First-principles data

- Ca1 In2 Ni1 (001) (No. 63), 15.0 Å film: r2SCAN E_vac − EF 4.15 eV
- Ge1 Ir1 Ti1 (010) (No. 62), 5.9 Å film: r²SCAN+rVV10 E_vac − EF 4.50 eV